Simulation summary

Bi$_2$CaMg$_2$ [P$\bar{3}$m1]; hybrid DFT (HSE06); magnetic moment: 0.00 μB per atom
BiLa$_3$O$_7$ [Cmcm]; DFT (r2SCAN); magnetic moment: 0.00 μB per atom
FeIrO$_2$ [R$\bar{3}$m]; r²SCAN+U; magnetic moment: 1.08 μB per atom
CoCuO$_2$ delafossite; r²SCAN+U; magnetic moment: 0.00 μB per atom
Nb$_2$SiTe$_4$ [P$\bar{1}$]; r²SCAN+rVV10; magnetic moment: 0.00 μB per atom
TiTa3 [Pm-3n]; DFT (r2SCAN); magnetic moment: 0.00 μB per atom
Cs2TlInAs2 [Ibam]; r²SCAN+rVV10; magnetic moment: 0.00 μB per atom
MgAlPS [P3m1]; hybrid DFT (HSE06); magnetic moment: 0.00 μB per atom